Calculated properties

With r²SCAN+rVV10, we obtain for a C atom (in C5H7O2; bonded to 3 H and C; C-C 1.49 Å) of reacted acetylacetone (enol) (split into C5H7O2 (on Hf) and H (on O)) on hydroxyl-terminated monoclinic HfO₂ (1̄11) (terminal OH: 2.3 nm⁻², bridging OH: 2.3 nm⁻², H₂O: 2.3 nm⁻²) (coverage 0.76 per nm²) (remark: other products may be lower) a bond length d(C-H) of 1.09 angstrom and a height above the topmost non-hydrogen atom of the adsorbate-free surface of 1.4 angstrom.

With r²SCAN+rVV10, we obtain for a C atom (bonded to 2 H, O and C; one of 5 alike) of intact adsorbed Nb(OEt)5 on hydroxylated α-Al2O3(0001), with 15.3 bridging OH per nm² (coverage 0.73 per nm²) a bond length d(C-H) of 1.10 angstrom, a bond length d(C-O) of 1.41 angstrom, a C–C bond length of 1.52 angstrom and a height above the topmost non-hydrogen atom of the adsorbate-free surface of 3.3 angstrom.

Calculations on a C atom (bonded to 2 H, N and C) of intact adsorbed BuNH2 on amorphous SiO₂ surface at a coverage of 4.1 F atoms per nm² (coverage 0.69 per nm²) with r²SCAN+rVV10 (remark: one small patch, and a learned potential made the glass; the surface is metastable, as it has a lower form) yield a bond length d(C-H) of 1.09 angstrom, a bond length d(C-N) of 1.50 angstrom, a C–C bond length of 1.52 angstrom and a height above the topmost non-hydrogen atom of the adsorbate-free surface of -0.7 angstrom.

Calculations on a C atom (bonded to H and 2 C, and to La of the surface) of intact adsorbed hexafluoroacetylacetone (enol) on unfunctionalized (0001) face of hexagonal La₂O₃ (coverage 0.83 per nm²) with r²SCAN+rVV10 yield a bond length d(C-H) of 1.08 angstrom, a minimum C–C bond length of 1.36 angstrom, a longest C–C bond length of 1.51 angstrom, a carbon–lanthanum bond distance to the surface of 2.94 angstrom and a height above the topmost non-hydrogen atom of the adsorbate-free surface of 2.1 angstrom.

Calculations on a C atom (bonded to 2 H and 2 C; one of 2 alike) of intact adsorbed BuNH2 on bare Co(0001) slab (coverage 1.19 per nm²) with r²SCAN+rVV10 yield a bond length d(C-H) of 1.10 angstrom, a C–C bond length of 1.52 angstrom and a height above the topmost non-hydrogen atom of the adsorbate-free surface of 3.5 angstrom.

Calculations on a C atom (bonded to H and 2 O) of intact adsorbed HCOOH on fluorinated anatase TiO2(101), with 5.2 terminal F and 5.2 bridging F per nm² (coverage 0.86 per nm²) with r²SCAN+rVV10 yield a bond length d(C-H) of 1.09 angstrom, a smallest bonded C–O distance of 1.23 angstrom, a maximum C–O bond length of 1.30 angstrom and a height above the topmost non-hydrogen atom of the adsorbate-free surface of 0.9 angstrom.

With r²SCAN+rVV10, we obtain for a C atom (bonded to 3 H and N; one of 4 alike) of intact adsorbed Zr(NEtMe)4 on TaN(100) (cubic, clean, distorted) (coverage 0.65 per nm²) (remark: the thin slab distorts; the surface is metastable, as it has a lower form) a bond length d(C-H) of 1.10 angstrom, a bond length d(C-N) of 1.47 angstrom and a height above the topmost non-hydrogen atom of the adsorbate-free surface of 2.5 angstrom.

Calculations on a C atom (in C2H5Ga; bonded to 3 H and C) of the adsorbed product of the step O-H* + O-GaEt2* → (O)2GaEt* + C2H6 (earlier: GaEt3 binds at O-H and loses Et as C2H6) on amorphous InGaZnO4 with 6.9 OH per nm² (coverage 0.86 per nm²) with r²SCAN+rVV10 (remark: one small patch, and a learned potential made the glass; the surface is metastable, as it has a lower form; the product may have lower forms) yield a bond length d(C-H) of 1.09 angstrom, a C–C bond length of 1.53 angstrom and a height above the topmost non-hydrogen atom of the adsorbate-free surface of 1.2 angstrom.